Computed values

crystal & functional & remark & specific mass [g/cc] \\
\hline
a-Hf0.62La0.38OxNy (N/(N+O) = 0.47) & r2SCAN+rVV10 & a learned potential made the glass & 8.23 \\